monoclinic Bi3ScLu5Te3 (Cm, #8) by r2SCAN -> N(E) within ~0.4 eV of EF 0.451 states/eV per atom, maximum zone-centre vibrational frequency of the computational cell 171.0 cm⁻¹, mixing enthalpy with respect to R-3m Sc2BiTe and R-3m Lu2BiTe -0.990 meV per atom
hexagonal YSeF (P-6m2, #187) by HLE16 -> calculated Eg (direct) 1.989 eV
orthorhombic NbHf2CN2 (Imm2, #44) by HISS -> calculated band gap Eg 0.00 eV
rhombohedral TlCsO2 (R-3m, #166), biaxial ε∥ = -2.25%, (0001) plane by r2SCAN -> lattice parameter a 3.471 Å, unit-cell parameter c 20.39 Å, ρ 8.643 g/cm3, average nearest-neighbor distance 2.492 Å, shortest Tl–X distance (X in the first shell) 2.326 Å, largest Tl–ligand distance in the first coordination shell 2.326 Å; vs expt.: unstrained TlCsO2 (α-NaFeO2 type, R-3m): a = 3.39, c = 20.8 Å
Cd2SeTe (P4/nmm) by HSE06 (remark: doubtful: it includes the strain energy of another functional's geometry) -> formation energy per atom -0.48 eV/atom
tetragonal InKCl4 (I-4, #82) by AK13 -> average electronic part of the relative permittivity 2.218, isotropically averaged refractive index n(λ → ∞) 1.489, optical anisotropy Δn (ne − no) -0.011
tetragonal AlCuNi2 (I-4m2, #119) by BEEF-vdW -> ρλ figure of merit for basal-plane transport 11.56 10⁻¹⁶ Ω m², bulk resistivity × MFP, c direction 6.220 10⁻¹⁶ Ω m²
trigonal CaRbSbI6 (P312, #149), biaxial ε∥ = -0.75%, (0001) plane by HSE06 -> calculated band gap Eg 3.29 eV